LiCrS2 in P63mc, (0001) surface, another cut / r2SCAN meta-GGA (remark: may be polar) / surface energy 1.4 J/m2
Ga2TeF4 in C2/c, monoclinic / r²SCAN+rVV10 / calculated band gap 1.1 eV
TaOI2Cl in C2/m, monoclinic / r²SCAN+rVV10 / volume 28 Å³/atom
ZnNi4SrP3 in Cmcm, orthorhombic / r2SCAN meta-GGA / shear modulus 53 GPa / Young's modulus 140 GPa